DFT results

When Sb-121 Moessbauer spectrometry of Fe₂Sb [P4/nmm, #129] is calculated with r²SCAN, the Sb isomer shift relative to InSb is 0.81 mm/s, the antimony nuclear quadrupole coupling e²Qq is 3.04 mm/s, the principal EFG component V_zz at the Sb site is -6.94 ×10²¹ V/m² and the EFG asymmetry parameter η at the Sb site is 0.00. When Sb-121 Moessbauer spectrometry of VPd₉Sb₂ [P4/mmm, #123] is calculated with r²SCAN, the Sb isomer shift relative to InSb is 0.60 mm/s, the antimony nuclear quadrupole coupling e²Qq is -0.64 mm/s, the principal EFG component V_zz at the Sb site is 1.47 ×10²¹ V/m² and the EFG asymmetry parameter η at the Sb site is 0.00. We ran r²SCAN on the 121Sb Mössbauer spectrum of MgPd2Sb [P4/mmm] and found that its Sb isomer shift relative to InSb is 0.68 mm/s, its antimony nuclear quadrupole coupling e²Qq is -3.75 mm/s, its principal EFG component V_zz at the Sb site is 8.55 ×10²¹ V/m² and its EFG asymmetry parameter η at the Sb site is 0.00. We ran r²SCAN on Sb-121 Moessbauer spectrometry of Pd₇ZnSb₂As₂ [I4/mmm, #139] and found that its Sb isomer shift relative to InSb is -1.56 mm/s, its antimony nuclear quadrupole coupling e²Qq is 3.01 mm/s, its principal EFG component V_zz at the Sb site is -6.86 ×10²¹ V/m² and its EFG asymmetry parameter η at the Sb site is 0.00. We ran r²SCAN+rVV10 on Sb-121 Moessbauer spectrometry of AgSb₂F₁₂ (silver(II) hexafluoroantimonate) [P1̄, #2] and found that its Sb isomer shift relative to InSb is 9.66 mm/s, its antimony nuclear quadrupole coupling e²Qq is -2.49 mm/s, its principal EFG component V_zz at the Sb site is 5.68 ×10²¹ V/m² and its EFG asymmetry parameter η at the Sb site is 0.74. We ran r²SCAN on the 121Sb Mössbauer spectrum of SnSb4O12 [I4/mmm] and found that its Sb isomer shift relative to InSb is 8.57 mm/s, its antimony nuclear quadrupole coupling e²Qq is 5.59 mm/s, its principal EFG component V_zz at the Sb site is -12.8 ×10²¹ V/m² and its EFG asymmetry parameter η at the Sb site is 0.57. We ran r²SCAN+rVV10 on the 121Sb Mössbauer spectrum of In4SbTe3 [I4/mmm] and found that its Sb isomer shift relative to InSb is -0.73 mm/s. When Sb-121 Moessbauer spectrometry of InTiSbO₆ [P3̄1c, #163] is calculated with r²SCAN, the Sb isomer shift relative to InSb is 8.24 mm/s, the antimony nuclear quadrupole coupling e²Qq is -1.52 mm/s, the principal EFG component V_zz at the Sb site is 3.48 ×10²¹ V/m² and the EFG asymmetry parameter η at the Sb site is 0.00. We ran r²SCAN on Sb-121 Moessbauer spectrometry of V₆SiSb [Pm3̄, #200] and found that its Sb isomer shift relative to InSb is 3.43 mm/s and its antimony nuclear quadrupole coupling e²Qq is 0.00 mm/s. We ran r²SCAN on Sb-121 Moessbauer spectrometry of Ti₆ZnSb₂ [P6̄2m, #189] and found that its Sb isomer shift relative to InSb is 2.14 mm/s, its antimony nuclear quadrupole coupling e²Qq is -3.00 mm/s, its principal EFG component V_zz at the Sb site is 6.84 ×10²¹ V/m² and its EFG asymmetry parameter η at the Sb site is 0.00. We ran r²SCAN on Sb-121 Moessbauer spectrometry of half-Heusler HfCoSb [F4̄3m, #216] and found that its Sb isomer shift relative to InSb is 3.12 mm/s and its antimony nuclear quadrupole coupling e²Qq is 0.00 mm/s. We ran r²SCAN on Sb-121 Moessbauer spectrometry of Ni₇ZnSb₂As₂ [I4/mmm, #139] and found that its Sb isomer shift relative to InSb is -0.55 mm/s, its antimony nuclear quadrupole coupling e²Qq is -1.75 mm/s, its principal EFG component V_zz at the Sb site is 3.99 ×10²¹ V/m² and its EFG asymmetry parameter η at the Sb site is 0.00.